First-principles data

otherwise hydrogen-terminated diamond(111), reaction H2O(g) → OH* + H* (dissociative adsorption) at two neighbouring top atoms (bare C and bare C), surface supercell of 0.88 nm² by r²SCAN+rVV10 => Bader charge of the reacting O atom at the transition state -0.93 e, Bader charge of the reacting H atom at the transition state 0.22 e
α-cristobalite SiO<sub>2</sub>(101) with a single-silanol surface concentration of 4.9 × 10¹⁴ cm⁻², reaction O-SiMe(NMe2)2* + NH3 → O-SiMe(NH2)(NMe2)* + HNMe2 (co-reactant's ligand exchange; following O-H* + SiMe(NMe2)3 → O-SiMe(NMe2)2* + HNMe2; the grafted Si is bonded to one O of the surface), simulation cell of area 1.63 nm² by r²SCAN+rVV10 (remark: charges from the smooth valence density) => Bader charge of the reacting O atom at the transition state -1.54 e, Bader charge of the reacting Si atom at the transition state 2.98 e
hydroxylated (111) surface of bixbyite-type In<sub>2</sub>O<sub>3</sub>, bearing 3.4 bridging OH groups per square nanometre, reaction O-H* + MgCp2 → O-Mg(C5H5)* + CpH (first ligand exchange), surface supercell of 1.78 nm² by r²SCAN+rVV10 => Bader charge of the reacting O atom at the transition state -1.31 e, Bader charge of the reacting H atom at the transition state 0.38 e, Bader charge of the reacting Mg atom at the transition state 1.73 e
monoclinic HfO<sub>2</sub>(-111) ALD starting surface with 2.3 terminal hydroxyls and 2.3 bridging hydroxyls (OH) per nm², reaction O-H* + O-Sn(NMe2)3* → (O)2Sn(NMe2)2* + HNMe2 (later ligand exchange; following O-H* + Sn(NMe2)4 → O-Sn(NMe2)3* + HNMe2; the grafted Sn is bonded to two O of the surface), surface supercell of 1.31 nm² by r²SCAN+rVV10 => Bader charge of the reacting O atom at the transition state -1.32 e, Bader charge of the reacting H atom at the transition state 0.57 e, Bader charge of the reacting Sn atom at the transition state 2.11 e, Bader charge of the reacting N atom at the transition state -1.14 e
bare a-Al<sub>2</sub>O<sub>3</sub>, etch step *AlCl + HCl(g) → *AlCl-Cl + H (on 1 Cl) (HCl splitting its H-Cl bond; once the site has reacted with 1 HCl), site Al initially bonded to O (1.71 Å), O (1.79 Å), O (1.82 Å) and Cl (2.11 Å), 1.11 nm² cell by r²SCAN+rVV10 (remark: one patch of a glass that a learned potential made; charges from the smooth valence density) => Bader charge of the reacting O atom at the transition state -1.66 e, Bader charge of the reacting Al atom at the transition state 2.48 e, Bader charge of the reacting Cl atom at the transition state -0.52 e, Bader charge of the reacting H atom at the transition state 0.41 e
non-crystalline InGaZnO<sub>4</sub> bearing 6.9 surface OH groups per nm², reaction O-H* + O-TiCl3* → (O)2TiCl2* + HCl (later ligand exchange; following O-H* + TiCl4 → O-TiCl3* + HCl; the grafted Ti is bonded to one O and one OH of the surface), simulation cell of area 1.16 nm² by r²SCAN+rVV10 (remark: one patch of a glass that a learned potential made; charges from the smooth valence density) => Bader charge of the reacting O atom at the transition state -1.27 e, Bader charge of the reacting H atom at the transition state 0.62 e, Bader charge of the reacting Ti atom at the transition state 2.14 e, Bader charge of the reacting Cl atom at the transition state -0.70 e